With DFT-r2SCAN, we obtain for an O vacancy with added H and OH near the interface of SiO2 on the polar faces of 4H-SiC (a-SiO2, 0.7 Å from interface 2 with the C-terminated (000-1) face of 4H-SiC) (remark: one site in one model; its depth differs with its charge; this method missed its lab check) a d(C-H), q = 0 of 1.098 Å, a harmonic C–H stretching wavenumber in charge state 0 of 3025 cm^-1, an anharmonic C-H stretch LVM frequency, charge state 0 of 2909 cm^-1, a harmonic C–D stretching frequency, charge state 0 of 2221 cm^-1 and an anharmonic C-D LVM wavenumber, q = 0 of 2158 cm^-1.

Calculations on CH3 added to a Si dangling bond backed by two N and one O, near the interface between Si4O5N2 and the (001) face of Si (distance from interface 1 into the amorphous Si4O5N2: 1.9 Å) with DFT-r2SCAN (remark: one site in one model; this method missed its lab check) yield a d(C-H), q = 0 of 1.093 Å, a harmonic C–H stretching wavenumber in charge state 0 of 3072 cm^-1, an anharmonic C-H stretch LVM frequency, charge state 0 of 2958 cm^-1, a harmonic C–D stretching frequency, charge state 0 of 2256 cm^-1 and an anharmonic C-D LVM wavenumber, q = 0 of 2194 cm^-1.